First-principles data

formula, symmetry, case, method, result
A15 V3Pt, -, -, MEAM (force field), lowest q = 0 optical phonon frequency ν_opt (minus sign if imaginary) 102.5 cm-1
Ag3As11, "Cm, monoclinic", "biaxial ε∥ = -1%, (001) plane", MACE-MPA-0 (machine-learned potential), cell volume per atom 25 Å3/atom